Computed values

## CaY2InC in P4/mmm
r²SCAN results
phonon-limited resistivity at 300 K: 129.7 μΩ cm

## Sc3GaN in P63/mmc
r²SCAN results
remark: doubtful
phonon-limited resistivity at 300 K: 89.3 μΩ cm

## calcium zinc aluminum silicide (CaZn<sub>2</sub>AlSi) in Imm2, No. 44
r²SCAN results
phonon-limited resistivity at 300 K: 12.1 μΩ cm

## magnesium zirconium rhodium germanide (Mg<sub>2</sub>ZrRh<sub>4</sub>Ge) in P4/mmm, No. 123
GGA-PBEsol results
phonon-limited resistivity at 300 K: 15.3 μΩ cm

## LiIrGa<sub>2</sub> intermetallic in Fm-3m, No. 225
r²SCAN results
phonon-limited resistivity at 300 K: 18.2 μΩ cm

## TiAl<sub>5</sub> intermetallic in Amm2, No. 38
GGA-PBEsol results
phonon-limited resistivity at 300 K: 16.9 μΩ cm

## RhIr<sub>2</sub>Al<sub>3</sub> intermetallic in P4/mmm, No. 123, with the lattice vectors of RhNi<sub>2</sub>Al<sub>3</sub>
r²SCAN results
phonon-limited resistivity at 300 K: 4.2 μΩ cm

## scandium tantalum carbide (ScTaC<sub>2</sub>) in R-3m, No. 166, with the lattice vectors of YTaC<sub>2</sub>
GGA-PBEsol results
phonon-limited resistivity at 300 K: 42.7 μΩ cm